DFT results

1. CuVO4 (Imma): PBEsol with ACBN0's U's average ACBN0 Hubbard U on the p orbitals of the most electronegative anion 5.4 eV
2. NiMn3O8·4H2O (P-1): PBEsol with ACBN0's U's average ACBN0 Hubbard U on the p orbitals of the most electronegative anion 6.6 eV
3. MoO3 (R3): PBEsol with ACBN0's U's average ACBN0 Hubbard U on the p orbitals of the most electronegative anion 7.8 eV
4. K2BiNbO6 (Pmc21): PBEsol with ACBN0's U's average ACBN0 Hubbard U on the p orbitals of the most electronegative anion 7.7 eV
5. Sr5Bi2Te2 (R3): PBEsol with ACBN0's U's average ACBN0 Hubbard U on the p orbitals of the most electronegative anion 3.6 eV
6. Y3MoO6 (R-3): PBEsol with ACBN0's U's average ACBN0 Hubbard U on the p orbitals of the most electronegative anion 8.2 eV